{"compound": "clean (110) facet of W", "system": "H2O adsorbed on a full inhibitor layer of trimethoxy(phenyl)silane (bound by SiPh(OMe)3 → SiC9H13O3* + ½ H2; 1.3 per nm²), supercell area of 1.48 nm²", "method": "r2SCAN+rVV10", "remark": "includes a rearrangement of the surface; some of the layer's molecules broke further as it was packed", "shortest distance from the molecule's O to the surface's W [Å]": 2.30, "shortest distance from the molecule's H to the surface's O [Å]": 1.85, "net Bader charge of the adsorbed molecule [e]": 0.00}